Calculated properties

a shorted capacitor of polar (Pca21) Hf0.5Zr0.5O2 (111) between Rh(111) electrodes (6 cation planes thick, ordered alloy, fcc Rh strained to fit the film, abrupt single-domain model, polarization counted from cubic fluorite, with 1/2 F added for each outermost cation at its top interface, polarized away from the top interface, at the interface that the polarization points away from) was studied in r2SCAN+rVV10 (remark: not checked against measurements), where its areal density of O(film)–Rh(electrode) contacts equals 13.3 per nm², its shortest O(film)–Rh(electrode) distance equals 2.04 Å, its interatomic distance averaged over O(film)···Rh(electrode) contacts equals 2.10 Å, its areal density of Hf(film)–Rh(electrode) contacts equals 2.2 per nm², its shortest Hf(film)–Rh(electrode) distance equals 3.43 Å and its interatomic distance averaged over Hf(film)···Rh(electrode) contacts equals 3.43 Å.